Computed values

A neutral Se-site vacancy (VSe) in orthorhombic ordered PbS<sub>0.2</sub>Se<sub>0.4</sub>Te<sub>0.4</sub> in Immm (supercell of 30 atoms) was studied in r2SCAN0, where its calculated maximum gap around the Fermi energy equals 0.882 eV and its calculated occupied-unoccupied gap equals 0.882 eV.